Simulation summary

* ordered InTe₀.₂₅S₀.₇₅ (space group Pm), Sb substitutional on Te, 1/4 substitution: HSE calculated maximum gap around the Fermi energy 1.245 eV, calculated HOMO-LUMO energy gap ΔEHL 0.000 eV
* Ba2 O4 V1 (space group Fmmm): PET-OMat-S (machine-learned potential) average volume per atom 15.8 Å^3/atom
* As1 Ba1 H1 Mg1 (space group P4/nmm): HSE calculated smallest valence-to-conduction band gap at the same k-point 2.128 eV
* Rh2NiGa3 (space group P4/mmm): r²SCAN density of states within about 0.2 eV of the Fermi energy 0.479 states/eV per atom